DFT results

## dual cation-doped m-ZrO2 (P21/c) with Al on 3.12% and Y on 3.12% of cation sites and charge-compensating vacancies on 1.56% of O sites, 0 GPa, Zr30AlYO63 quasirandom supercell, single configuration
GGA-PBEsol results
remark: not checked against measurements
mean optical permittivity: 5.21

## gas-phase reaction CoCp(CO)(CNMe) → CoCp(CO) + CNMe, CNMe: methyl isocyanide
a collision-limit estimate on r2SCAN-D4//PBE0-D3(BJ) results
remark: not checked against measurements
log10 of an upper bound on the high-pressure rate constant in s⁻¹ (200 °C): -2.2
log10 of an upper bound on the high-pressure rate constant in s⁻¹ (300 °C): 1.3
log10 of an upper bound on the high-pressure rate constant in s⁻¹ (400 °C): 3.8

## isolated neutral Mn–Ni diatomic system, collision: head-on, energy: CM frame, electronic state: lowest found
scalar-relativistic Hartree-Fock results
remark: not checked against measurements
distance of closest approach (at 3000 eV): 0.3651 Å

## wurtzite AlN (space group P63mc), Ge on N's site, charge +2, spin 3/2, about C3v symmetry, nucleus: Al with 4 N at 1.85 to 1.94 Å and 1 Al at 2.61 Å, 4.63 Å from the atom with the most spin, mean of 3 alike
HSE06 results
remark: the sign means little, as η is near 1
quadrupole coupling eQVzz/h of ²⁷Al: -7.88 MHz
field-gradient asymmetry η: 0.93

## monoclinic HfO2 (space group P21/c), H_i-Mg_Hf complex, charge -1, C1 symmetry, local vibrational mode: the 2nd highest of 3, a bend or wag of H across its bond to O
r²SCAN results
harmonic wavenumber: 1175 cm-1
harmonic wavenumber (D in place of the defect's H): 850 cm-1

## aqueous reaction of H2SO4 with B(OH)2-OSi(OH)3 (a model cluster for borosilicate glass) that breaks the B–O bond, 3 extra explicit H2O, [preassociated etchant] = 1 M, associative mechanism
ωB97M-V/SMD//B3LYP-D4 results
remark: this method missed its lab check
electronic energy of the reactant complex relative to the separated reactants: -53.6 kJ/mol
electronic energy of the first transition state relative to the separated reactants (B-O forms and 2 H transfers): -13.1 kJ/mol
electronic energy of the first intermediate relative to the separated reactants (adduct): -40.5 kJ/mol
electronic energy of the second transition state relative to the separated reactants (2 H transfers): -13.7 kJ/mol
electronic energy of the second intermediate relative to the separated reactants (adduct): -13.2 kJ/mol
electronic energy of the third transition state relative to the separated reactants (B-O breaks): -13.9 kJ/mol

## bare Ru(0001), reaction [C5H14NSi]* + HfCpCl3 → Cl* + [C5H14NSi]Hf(C5H5)Cl2* (HfCpCl3 = trichloro(cyclopentadienyl)hafnium) at a full inhibitor layer of (dimethylamino)trimethylsilane (bound by SiMe3(NMe2) → SiC5H14N* + ½ H2; 1.9 per nm²), 1.57 nm² cell, gas at 10 Pa
transition-state theory on optB88-vdW//r2SCAN+rVV10 results
remark: not checked against measurements; an unconfirmed saddle; the product can fall back, so it assumes a further step that takes 1 s; with estimated vibrations
log10 of the net rate per site in s⁻¹, ignoring competing reactions (150 °C): -14.0
log10 of the net rate per site in s⁻¹, ignoring competing reactions (250 °C): -14.1
log10 of the net rate per site in s⁻¹, ignoring competing reactions (350 °C): -14.2

## isolated neutral Si–Ir diatomic system, lowest-energy state found, separate α and β spatial orbitals
scalar-relativistic r2SCAN results
net number of unpaired spins (1.2 Å apart): 1
net number of unpaired spins (1.3 Å apart): 1
net number of unpaired spins (1.4 Å apart): 1
net number of unpaired spins (1.5 Å apart): 1
net number of unpaired spins (1.6 Å apart): 1
net number of unpaired spins (1.8 Å apart): 1

## gas-phase reaction BCl(OiPr)2 → BCl(OiPr) + OiPr
PBE0-D3(BJ) results
remark: not checked against measurements
bond dissociation enthalpy at 298 K: 542.0 kJ/mol
reaction entropy at 298 K and 1 bar: 200 J/(mol K)

## MoO2(CH3)Cl adsorbed on Mo(321)
optB88-vdW//rev-vdW-DF2 results
remark: the same calculation in rev-vdW-DF2 missed its lab check
formation energy (against Mo(s), CH4(g), HCl(g), H2O(g) and H2(g)): -4.81 eV

## Cu (space group Fm-3m), freestanding (111) thin film (t = 1.24 nm), thickness: 6 atomic layers, adsorbate: N (ordered, top side only), coverage: 9 atoms/nm²
PBEsol on rescaled r2SCAN geometries results
density of states at the Fermi level (per atom of the conductor): 0.370 states/(eV atom)

## clean Rh(111) surface, C atom (bonded to 3 H and N, and to Rh of the surface) of intact adsorbed Ta(NMe2)5, surface coverage 1.01 nm⁻²
RPBE ΔSCF on r2SCAN+rVV10 geometries results
remark: its lab check passed, but had no case like this; at best metastable, as a reacted form is lower
core-level C 1s binding energy (from the Fermi level, calibrated to one measured line): 285.18 eV